Simulation summary

ordered Cd0.5Zn0.5S0.75Se0.25 [R3m]
functional: r2SCAN
hole effective mass (harmonic mean over directions): 0.435 mₑ

Nb2S5 [Pbam]
functional: SCAN
remark: doubtful
hole effective mass (harmonic mean over directions): 0.630 mₑ

B6N5P [R3], (0001) in-plane biaxial strain of -2.4%
functional: revPBE
hole effective mass (harmonic mean over directions): 0.757 mₑ

ordered Hf0.25Zr0.25Ti0.5O2 [Cmm2], +0.5% uniaxial strain parallel to [100]
functional: AM05
hole effective mass (harmonic mean over directions): 2.294 mₑ

ordered ScTa0.5Nb0.5O4 [I-4], -3% biaxial strain in (001), no Poisson relaxation
functional: PBEsol
hole effective mass (harmonic mean over directions): 1.483 mₑ
energy relative to the unstrained structure: 32.26 meV/atom
average in-plane stress (tensile positive): -17.35 GPa

As6SSe4Te4, two-dimensional (2D) nanosheet, with the lattice vectors of Sb6SSe4Te4
functional: r2SCAN
remark: doubtful: a control may not isolate what it is meant to, or may not be quite as described
hole effective mass (harmonic mean over directions): 0.945 mₑ

ordered In0.25Ga0.25Al0.5As0.25P0.5Sb0.25 [Pm], [001]–[010] shear strain: +1.5%
functional: MS2
hole effective mass (harmonic mean over directions): 0.230 mₑ

H2SeO4 [P212121], -0.5% uniaxial strain parallel to [010]
functional: LDA
remark: doubtful
hole effective mass (harmonic mean over directions): 4.445 mₑ

Sc2YLuO6 [P4/mmm], with the lattice vectors of LuYAl2O6
functional: r2SCAN
hole effective mass (harmonic mean over directions): 0.629 mₑ

ZnPbSe2 [P3m1], 2 GPa
functional: r2SCAN
hole effective mass (harmonic mean over directions): 0.438 mₑ

CdPb2Se3 [P-3m1]
functional: WC
hole effective mass (harmonic mean over directions): 0.358 mₑ

ordered W0.75Mo0.25O3 [Pmm2], (001) in-plane biaxial strain of -1.6%
functional: PBE
remark: doubtful
hole effective mass (harmonic mean over directions): 1.630 mₑ